Calculated properties

Compound, Functional, Remark, Result
ZrO2 covered by ReW, r²SCAN, a learned potential made the glass; this method failed a lab check: effective work function on HfO₂, WF_eff 4.155 eV
"ZrO2 covered by crystalline NiRh, with 4.5 O/nm² at the interface", r²SCAN, a learned potential made the glass; this method failed its lab check, WF_eff 5.219 eV
HfO2 covered by crystalline TaTi, r²SCAN, a learned potential made the glass; this method failed its lab check, WF_eff 3.648 eV
"Al2O3 covered by largely disordered AlPt, with 4.5 O/nm² at the interface", r²SCAN, a learned potential made the glass; this method failed its lab check, WF_eff 4.664 eV
SiO2 covered by Ru3Re, r²SCAN, a learned potential made the glass, WF_eff 4.312 eV; metal work function after separation from the dielectric 4.427 eV; ideal work of separation with unrelaxed surfaces 0.954 J/m2
ZrO2 covered by Ba3Ni, r²SCAN, a learned potential made the glass; this method failed a lab check: effective work function on HfO₂, WF_eff 3.523 eV
HfO2 covered by crystalline MoNb, r²SCAN, a learned potential made the glass; this method failed its lab check, WF_eff 3.954 eV
SiO2 covered by Ca3Au, r²SCAN, a learned potential made the glass, WF_eff 3.160 eV; metal work function after separation from the dielectric 2.683 eV
NbPd on amorphous ZrO2, r²SCAN, a learned potential made the glass; this method failed a lab check: effective work function on HfO₂, WF_eff 4.068 eV
"Al2O3 covered by largely disordered Be3Mo, with 2 O/nm² at the interface", r²SCAN, a learned potential made the glass; this method failed its lab check, WF_eff 4.068 eV
"HfO2 covered by largely disordered Hf3Be, with 4.5 O/nm² at the interface", r²SCAN, a learned potential made the glass; this method failed its lab check, WF_eff 3.474 eV
ZrO2 covered by Sc3Nb, r²SCAN, a learned potential made the glass; this method failed a lab check: effective work function on HfO₂, WF_eff 3.609 eV